[DFT (PBEsol)] Hf2Ti2CrC5 (R-3m), -1% biaxial strain in the (0001) plane: perpendicular strain ε⊥ along the (0001) normal = 0.621 %
[MACE-MPA-0 (machine-learned potential)] silicon, atomically thin sheet: average in-plane Young's modulus of the sheet = 23.69 N/m